Computed values

At the HSE06 (partly with r2SCAN force constants) + T-matrix and Boltzmann transport level, Y_Si in beta-silicon carbide (defect charge +1, spin moment 2 μB, concentration 1·10²⁰ cm⁻³, RTA solution at T = 300 K, neglecting scattering by free electrons and holes) (remark: the same calculation in r2SCAN missed its lab check on dopants that give free carriers; the defect's scattering is probably a little low; leaves out scattering by the defect's spin or reorientation; may not be converged in the phonon mesh; from a small supercell, whose images affect the defect strongly) shows a phonon frequency (below which 50% of the heat is carried) of 4.2 THz and a phonon mean free path (below which 50% of the heat is carried) of 190 nm.